At the r²SCAN+rVV10 level, orthorhombic FrLiCu2Cl4 (I222) shows a mean Bader basin volume (Fr) of 40.8 Å³, a mean Bader basin volume (Li) of 3.6 Å³, a mean Bader basin volume (Cu) of 18.6 Å³ and a mean Bader basin volume (Cl) of 32.9 Å³.

At the r²SCAN+rVV10 level, orthorhombic CsPbPS4 (Pnma) shows a mean Bader basin volume (Cs) of 38.0 Å³, a mean Bader basin volume (Pb) of 23.6 Å³, a mean Bader basin volume (P) of 9.7 Å³ and a mean Bader basin volume (S) of 30.4 Å³.

At the r²SCAN level, tetragonal ZrTiPt6 (P4/mmm) shows a mean Bader basin volume (Zr) of 11.4 Å³, a mean Bader basin volume (Ti) of 8.9 Å³ and a mean Bader basin volume (Pt) of 17.5 Å³.

At the r²SCAN level, tetragonal ScPd5Se (P4/mmm) shows a mean Bader basin volume (Sc) of 9.8 Å³, a mean Bader basin volume (Pd) of 17.6 Å³ and a mean Bader basin volume (Se) of 17.0 Å³.

According to r²SCAN, orthorhombic V3GaN (Cmcm) has a mean Bader basin volume (V) of 10.6 Å³, a mean Bader basin volume (Ga) of 17.8 Å³ and a mean Bader basin volume (N) of 9.7 Å³.

According to r²SCAN, tetragonal LiCeF5 (I41/a) has a mean Bader basin volume (Li) of 3.0 Å³, a mean Bader basin volume (Ce) of 14.1 Å³ and a mean Bader basin volume (F) of 13.7 Å³.

According to r²SCAN, tetragonal TaNb8 (I4/mmm) has a mean Bader basin volume (Ta) of 19.2 Å³ and a mean Bader basin volume (Nb) of 17.9 Å³.

According to r²SCAN, hexagonal strontium titanium oxide (SrTiO3) (P63/mmc) has a mean Bader basin volume (Sr) of 16.1 Å³, a mean Bader basin volume (Ti) of 6.6 Å³ and a mean Bader basin volume (O) of 13.0 Å³.

At the r²SCAN+rVV10 level, trigonal Zn4MnTe5 (P3m1) shows a mean Bader basin volume (Zn) of 16.9 Å³, a mean Bader basin volume (Mn) of 16.9 Å³ and a mean Bader basin volume (Te) of 40.5 Å³.

According to r²SCAN+rVV10, NaTl3In2Cl6 (C2/m) has a mean Bader basin volume (Na) of 9.4 Å³, a mean Bader basin volume (Tl) of 30.5 Å³, a mean Bader basin volume (In) of 28.5 Å³ and a mean Bader basin volume (Cl) of 31.4 Å³.

According to r²SCAN+rVV10, monoclinic Au3Bi4 (C2/m) has a mean Bader basin volume (Au) of 23.6 Å³ and a mean Bader basin volume (Bi) of 28.7 Å³.

According to r²SCAN+rVV10, monoclinic CdPoI6 (C2/m) has a mean Bader basin volume (Cd) of 18.6 Å³, a mean Bader basin volume (Po) of 23.9 Å³ and a mean Bader basin volume (I) of 48.0 Å³.

According to r²SCAN+rVV10, triclinic KAu2UI8 (P-1) has a mean Bader basin volume (K) of 22.2 Å³, a mean Bader basin volume (Au) of 29.7 Å³, a mean Bader basin volume (U) of 20.6 Å³ and a mean Bader basin volume (I) of 47.0 Å³.

According to r²SCAN+rVV10, C6H18Cl2CoN18O4 (P1) has a mean Bader basin volume (Co) of 8.9 Å³, a mean Bader basin volume (C) of 6.6 Å³, a mean Bader basin volume (O) of 15.8 Å³, a mean Bader basin volume (N) of 12.5 Å³, a mean Bader basin volume (H) of 3.6 Å³ and a mean Bader basin volume (Cl) of 19.1 Å³.

According to r²SCAN+U+rVV10, rhombohedral Tl3MnIn3Cl8 (R-3m) has a mean Bader basin volume (Tl) of 32.1 Å³, a mean Bader basin volume (Mn) of 11.6 Å³, a mean Bader basin volume (In) of 31.1 Å³ and a mean Bader basin volume (Cl) of 31.3 Å³.

At the r²SCAN level, tetragonal Ca2RhIr3Sn4 (P-4m2) shows a mean Bader basin volume (Ca) of 14.4 Å³, a mean Bader basin volume (Rh) of 21.7 Å³, a mean Bader basin volume (Ir) of 27.6 Å³ and a mean Bader basin volume (Sn) of 20.3 Å³.

According to r²SCAN, tetragonal TiNbIn2 (P4/mmm) has a mean Bader basin volume (Ti) of 12.7 Å³, a mean Bader basin volume (Nb) of 19.7 Å³ and a mean Bader basin volume (In) of 22.1 Å³.

At the r²SCAN level, monoclinic Pd3InAl (P21/m) shows a mean Bader basin volume (Pd) of 19.6 Å³, a mean Bader basin volume (In) of 16.2 Å³ and a mean Bader basin volume (Al) of 7.2 Å³.

According to r²SCAN+rVV10, tetragonal Rb2CuAuBr6 (I4/mmm) has a mean Bader basin volume (Rb) of 29.8 Å³, a mean Bader basin volume (Cu) of 12.5 Å³, a mean Bader basin volume (Au) of 20.2 Å³ and a mean Bader basin volume (Br) of 34.9 Å³.

According to r²SCAN, BiBO3 (P2/c) has a mean Bader basin volume (Bi) of 18.5 Å³, a mean Bader basin volume (B) of 1.6 Å³ and a mean Bader basin volume (O) of 14.9 Å³.

At the r²SCAN level, tetragonal LaRuPtGe2 (P4/nmm) shows a mean Bader basin volume (La) of 20.8 Å³, a mean Bader basin volume (Ru) of 19.3 Å³, a mean Bader basin volume (Pt) of 23.6 Å³ and a mean Bader basin volume (Ge) of 15.7 Å³.

At the r²SCAN level, cubic Ta6Cu8Be15 (Fm-3m) shows a mean Bader basin volume (Ta) of 16.0 Å³, a mean Bader basin volume (Cu) of 17.7 Å³ and a mean Bader basin volume (Be) of 4.9 Å³.

According to r²SCAN, monoclinic Rb5Hg2F12 (C2/m) has a mean Bader basin volume (Rb) of 25.6 Å³, a mean Bader basin volume (Hg) of 18.1 Å³ and a mean Bader basin volume (F) of 16.5 Å³.

At the r²SCAN level, YCuPH (P4/nmm) shows a mean Bader basin volume (Y) of 14.2 Å³, a mean Bader basin volume (Cu) of 11.8 Å³, a mean Bader basin volume (P) of 20.9 Å³ and a mean Bader basin volume (H) of 8.3 Å³.